When a neutral O vacancy (1-fold site) in C2BiO3 in C2/m (36-atom cell, from the pure elements) is calculated with OFR2 (remark: doubtful: it includes the strain energy of another functional's geometry), the defect formation energy is 3.7 eV.
We ran DFT-LDA on a neutral S vacancy (site 2 of 7) in NbMo3S7Se in Cm (24-atom cell, from the pure elements) (remark: doubtful: it includes the strain energy of another functional's geometry) and found that its defect formation energy is 3.7 eV.
When a neutral La vacancy in La2IrPt3Ga4 in P-4m2 (30-atom cell, from the pure elements) is calculated with r2SCAN meta-GGA, the defect formation energy is 4.4 eV.
When a neutral Pt antisite on the Ni site (site 3 of 3) in Fe2Pt3Ni3 in Pmmm (32-atom cell, from the pure elements) is calculated with DFT (PBEsol), the defect formation energy is 0.2 eV.
When a neutral Li vacancy (site 1 of 2) in Li2CaThTe4 in P2/m (32-atom cell, from the pure elements) is calculated with HSE06 hybrid DFT (remark: doubtful: it includes the strain energy of another functional's geometry), the defect formation energy is 2.8 eV.
We ran vdW-DF-cx on a neutral Li interstitial defect in MgZn4Se4Te in Cm (30-atom cell, from the pure elements) (remark: doubtful: it includes the strain energy of another functional's geometry) and found that its defect formation energy is 0.7 eV.
When a neutral Cl vacancy (site 1 of 3) in TiCl3 in C2/c (32-atom cell, Ti-rich) is calculated with rVV10, the defect formation energy is 0.8 eV.
When a neutral Ag vacancy (site 2 of 5) in Ag12InAl3 in P4/mmm (32-atom cell, from the pure elements) is calculated with DFT (PBEsol), the defect formation energy is 1.0 eV.
We ran r2SCAN meta-GGA on a neutral Hf vacancy in HfZrAsP in P-3m1 (32-atom cell, from the pure elements) and found that its defect formation energy is 3.4 eV.
When the neutral Sc self-interstitial in Sc6NiGa2 in P-62m (27-atom cell, from the pure elements) is calculated with DFT (PBEsol) (remark: doubtful), the defect formation energy is 1.0 eV.
When a neutral Cl vacancy in CuIn2Se3Cl in P1 (35-atom cell, from the pure elements) is calculated with DFT-LDA (remark: doubtful: it includes the strain energy of another functional's geometry), the defect formation energy is 3.1 eV.
When a neutral As vacancy (site 1 of 3) in Ga4BAs3Sb2 in R3m (40-atom cell, from the pure elements) is calculated with MACE-MPA-0 (machine-learned potential), the defect formation energy is 1.7 eV.